We ran unimolecular rate theory on PBE0-D3(BJ) on gaseous WF5 (10 Pa mixed with 100 Pa of N₂) (remark: the same calculation in ωB97M-V missed its lab check on main-group rates) and found that its log10 of an upper bound on the total one-step unimolecular decomposition rate in s⁻¹ at 100 °C is -47.3, its log10 of an upper bound on the total one-step unimolecular decomposition rate in s⁻¹ at 200 °C is -33.9, its log10 of an upper bound on the total one-step unimolecular decomposition rate in s⁻¹ at 300 °C is -25.1 and its log10 of an upper bound on the total one-step unimolecular decomposition rate in s⁻¹ at 400 °C is -19.0.
We ran rev-vdW-DF2//r2SCAN+rVV10 on the half-monolayer (2×1)-O structure on Mo(110), with O in threefold-coordinated hollows, after adsorbing Cl at an areal density of 10.7 × 10¹⁴ cm⁻² (1.12 nm² supercell) (remark: a rebuilt layer, which a real surface needn't reach; r2SCAN+rVV10 missed its lab check on level shifts) and found that its electronic work function is 6.09 eV and its change in work function from the unmodified surface is 0.76 eV.
When tetragonal InNi₂La₂ in P4/mbm, #127 (r2SCAN-optimized geometry) is calculated with LAK, the resistivity–mean free path product for transport along a, constant-λ approximation is 17.9 ×10⁻¹⁶ Ω m², the product of bulk resistivity and electron mean free path for current along c, with constant mean free path is 13.4 ×10⁻¹⁶ Ω m² and the ρλ product (constant mean free path, from the direction-averaged conductivity) is 16.1 ×10⁻¹⁶ Ω m².
We ran LAK on r2SCAN geometries on an H atom (neighbours Zn at 1.53 Å (which has 4 O); nearest O at 2.62 and 2.73 Å) at an O vacancy holding two H (charge 0; as two H on metals; the missing O was bonded to 2 In and 1 Ga; nearest metals Ga at 1.9 Å, In at 2.0 Å, In at 2.5 Å, Zn at 3.1 Å and Ga at 3.4 Å) in amorphous InGaZnO₄ cooled from the melt at 3 K/ps (remark: such values missed their lab check, which had only other elements; a learned potential made the glass) and found that its ²H quadrupole coupling constant C_Q is 0.080 MHz and its electric field gradient asymmetry parameter is 0.06.
We ran r2SCAN+rVV10 on a surface Si atom (bonded to 4 N; 3.6 Å below the adsorbate-free surface's top heavy atom) beside intact adsorbed RuO4 on amorphous Si₃N₄ slab terminated by NH₂ (4.3 nm⁻²) and NH (4.3 nm⁻²) (θ = 0.86 nm⁻²) (remark: one small patch, and a learned potential made the glass; the surface is metastable, as it has a lower form; a bond of the surface opens) and found that its d_min(Si–N) is 1.73 Å and its largest bond length d(Si–N) is 1.76 Å.
We ran optB88-vdW//r2SCAN+rVV10 on the reaction C6H13S* → C6H12 + SH* at a full inhibitor layer of hexanethiol (bound by HexSH → C6H13S* + ½ H2; 6.1 per nm²) on bare Cu(111) (1.48 nm² cell) (remark: r2SCAN+rVV10 missed its lab check on layers' densities and losses) and found that its ΔE_r (gaseous product desorbed) is 1.92 eV.
We ran r2SCAN on a Zn atom (bonded to 4 O; to 5 O without the defect; 2.51 Å from the defect) at an O vacancy holding one H (charge -1; as H on metal; the missing O was bonded to 1 In, 2 Ga and 1 Zn; nearest metals Ga at 1.8 Å, In at 2.0 Å, In at 2.2 Å, Zn at 2.5 Å and In at 3.2 Å) in amorphous In-Ga-Zn-O (In:Ga:Zn = 1:2:1) (remark: such values missed their lab check; a learned potential made the glass; the structure isn't a minimum in HSE06; metals trap two of the electrons, and in HSE06 such forms are almost never as stable as charge +1) and found that its ⁶⁷Zn quadrupole coupling C_Q (eQV_zz/h) is 20.8 MHz and its electric field gradient asymmetry parameter is 0.46.
We ran r2SCAN on HSE06 geometries on the F–F complex (F_{O}–F_{O}) in monoclinic hafnia (q = -1, S = 1/2, 3-fold and 3-fold coordinated O sites with mean Hf–O distances of 2.08 and 2.08 Å, approximate C1 symmetry) and found that its total spin population on the F atoms is 0.02 electrons, its total spin population on the Hf atoms is 0.66 electrons and its total spin population on the O atoms is 0.31 electrons.
When a stack of α-In2Se3-type In2S3 (fourfold side up), α-In2Se3-type In2S3 (fourfold side down) and α-In2Se3-type In2S3 (fourfold side down) (bottom to top) in AcBbA BcCaB CaAbC stacking (stacking order: bottom → top, anions: uppercase) is calculated with rev-vdW-DF2 (remark: not checked against measurements; rough, as the gap is nearly or fully closed), the interlayer distance between the facing atomic planes of layers 1 and 2 from the bottom is 2.956 Å and the interlayer distance between the facing atomic planes of layers 2 and 3 from the bottom is 2.873 Å.
We ran ωB97M-V//ωB97X-D3(BJ) on the gas-phase dissociative electron attachment e⁻ + HfOF2 → HfF2⁻ + O (remark: not checked against measurements) and found that its thermochemical threshold at 0 K is 5.93 eV.
When the vacancy-mediated Al self-diffusion jump in cubic AlOs in Pm3̄m, #221 (jump vector (1, 0, 0) in fractional coordinates, jump length 3 Å) is calculated with LAK + a wind-force scattering model (remark: the same calculation in r2SCAN missed its lab check; its sign is often wrong in transition metals), the electron-wind parameter K = ρZ_wind for I ∥ jump vector, counted negative when the wind drives the atom along the electron flow is 75 μΩ-cm.
We ran r2SCAN+rVV10 on the reaction SiHCl3(g) → SiHCl2* + Cl* (dissociative adsorption; the two halves go to the two atoms of one dimer) at whichever two nearby dimer atoms give the lowest path (bare Si and bare Si) on clean Si(001)-(2×1) (2.36 nm² supercell) (remark: this method missed its lab check on barriers; a barrierless path may exist) and found that its E_a from the adsorbed state is 0.14 eV, its transition state energy with respect to the isolated reactants is -0.26 eV, its barrier for the reverse reaction is 2.18 eV and its overall activation energy, largest rise from any state to a later one is 0.14 eV.